When L10 AuCu [P4/mmm] ((001)-plane biaxial strain: +1.5%) is calculated with PBEsol+D3(BJ) (remark: doubtful), the energy relative to the unstrained cell is 2.255 meV/atom.

When zinc-blende ZnTe (uniaxial strain ε = +1% along [111]) is calculated with GGA-PBE, the energy relative to the unstrained cell is 0.535 meV/atom and the uniaxial stress, positive in tension is 0.736 GPa.

We ran PET-MAD-S 1.6 (machine-learned potential) on Al2BAs3 [P3m1] (shear strain of +1.2% between the [1-100] and [0001] directions) and found that its energy relative to the unstrained cell is 0.290 meV/atom and its shear stress is 0.485 GPa.

When cesium peroxide (CsO) [Immm] ((001)-plane biaxial strain: -1.2%) is calculated with BLYP+D3, the energy relative to the unstrained cell is 0.982 meV/atom and the mean in-plane stress, positive in tension is -0.471 GPa.

We ran GFN1-xTB (tight binding) on boron nitride (BN) [Fmm2] ((010)-plane biaxial strain: -3%) and found that its energy relative to the unstrained cell is 61.31 meV/atom and its mean in-plane stress, positive in tension is -37.90 GPa.

We ran PET-OMat-S (machine-learned potential) on GaAlBAs3 [P3m1] (+1% biaxial strain in the (11-20) plane) and found that its energy relative to the unstrained cell is 2.080 meV/atom and its mean in-plane stress, positive in tension is 1.628 GPa.

We ran SevenNet-l3i5 (machine-learned potential) on BeO [P42/mnm] (+0.75% shear strain between [100] and [001]) and found that its energy relative to the unstrained cell is 0.163 meV/atom and its shear stress is 0.951 GPa.

We ran PBE+rVV10L on hexagonal gallium nitride ([0001] axis strained by -3%, remaining dimensions unchanged) and found that its energy relative to the unstrained cell is 12.35 meV/atom and its uniaxial stress, positive in tension is -11.27 GPa.